{"formula": "trigonal Nb₃VSn₂C₂", "sg": "P3m1", "xc": "DFT-r2SCAN", "real relative permittivity (n² − k²) at 633 nm": -1.1, "optical dielectric constant (imaginary part, 633 nm)": 16}
{"formula": "Sc3MgO", "sg": "Pmmm", "xc": "DFT-r2SCAN", "bulk modulus [GPa]": 78}
{"formula": "tetragonal TlCu₂S₂", "sg": "I4/mmm", "xc": "DFT-r2SCAN", "resistivity × MFP, worst axis [×10⁻¹⁶ Ω m²]": 53.7}
{"formula": "tetragonal MnRhAu₂", "sg": "P4/mmm", "xc": "DFT-r2SCAN", "DOS at EF with SOC [per eV per atom]": 0.55}